{"compound": "cubic NbFe2In", "space_group": "Fm-3m", "system": "+2% equibiaxial strain in (110)", "method": "DFT-HSE06", "volume [Å³ per atom]": 14.4}
{"compound": "cubic Ni3Zn", "space_group": "Pm-3m", "system": "lattice parameters set to Ni3Al values", "method": "DFT-r2SCAN", "mean distance to the nearest neighbour [Å]": 2.493, "mean distance from the Zn site to its 12 nearest neighbours [Å]": 2.493}
{"compound": "tetragonal V3PdCu", "space_group": "I4mm", "method": "DFT-r2SCAN", "resistivity at 300 K [μΩ cm]": 39.3}
{"compound": "trigonal LaTiPt2Ge2", "space_group": "P-3m1", "method": "rev-vdW-DF2", "volume [Å³ per atom]": 19.1}